{"compound": "Cd6S3Se2Te", "space_group": "R3m, #160", "method": "r2SCAN meta-GGA", "formation energy [eV/atom]": -0.74}
{"compound": "MgCd4S2Se3", "space_group": "R3m", "system": "-4.5% uniaxial strain along [0001], other dimensions held", "method": "DFT (PBEsol)", "lowest optical phonon at the zone centre (negative if imaginary) [cm⁻¹]": 22.69}
{"compound": "ordered HgS0.25Se0.25Te0.5", "space_group": "I-42m, #121", "system": "uniaxially strained by -2.4% along [110]", "method": "r2SCAN meta-GGA", "remark": "without LO-TO splitting", "highest zone-center phonon frequency [cm-1]": 233}
{"compound": "Ba2MgS2Cl2", "space_group": "I4/mmm, #139", "method": "DFT (PBEsol)", "remark": "without LO-TO splitting", "highest zone-center phonon frequency [cm-1]": 389}
{"compound": "SrCu3Ag2", "space_group": "Imm2, #44", "method": "MACE-MPA-0 (machine-learned potential)", "volume [Å³/atom]": 19.0}
{"compound": "HfWGe2Si2", "space_group": "P4mm", "method": "PET-OMAD-S (machine-learned potential)", "shear modulus (Hill average) [GPa]": 104.7, "Young's modulus (Hill average) [GPa]": 257.5, "elastic constant C11 [GPa]": 243.6, "elastic constant C12 [GPa]": 125.9, "elastic constant C13 [GPa]": 95.01, "elastic constant C33 [GPa]": 308.9}
{"compound": "K2LiScI2Br4", "space_group": "I4/m, #87", "method": "r2SCAN meta-GGA", "static dielectric constant": 12.3}
{"compound": "HfZrZnAg", "space_group": "P4mm, #99", "method": "DFT (PBEsol)", "phonon-limited resistivity at 300 K [μΩ cm]": 26.9}